monoclinic N4SiTi2 (space group Cc, #9)
functional: DFT-PBEsol
mean electron mass: 1.62 electron masses

cubic BaO6SrTi2 (space group Fm-3m, #225), -3% uniaxial strain along [111]
functional: BLYP
mean electron mass: 0.56 electron masses